Simulation summary

| compound | symmetry | theory | remark | result |
|---|---|---|---|---|
| Ga2 Te5 | I4/m, no. 87 | r2SCAN | - | formation energy from the elements -0.3 eV per atom |
| O8 Rb4 Th3 | R3̄m, no. 166 | PBE | - | formation energy from the elements -2.6 eV per atom |
| F6 Tb1 Tl1 | Amm2, no. 38 | HSE06 | 4f levels left out | calculated Eg (direct) 4.31 eV |
| K2GeBr6 | Fm-3m | r2SCAN+rVV10 | - | calculated density 3.88 g cm⁻³; energy relative to competing phases 39 meV per atom; atomization energy per atom 2.86 eV per atom |
| Co1 Cs2 O4 Zn1 | Cmc2₁, no. 36 | r2SCAN | - | magnetic moment per atom 0.0 μB per atom |
| Cd2 Ni1 O6 Os1 | P2₁/c, no. 14 | r2SCAN | - | volume 11 Å³ per atom |
| Bi1 F6 Fr1 | Fm3̄m, no. 225 | r2SCAN | - | volume 32 Å³ per atom |
| F6 Fe1 O1 Sb1 | C2, no. 5 | r2SCAN+U | - | volume 15 Å³ per atom |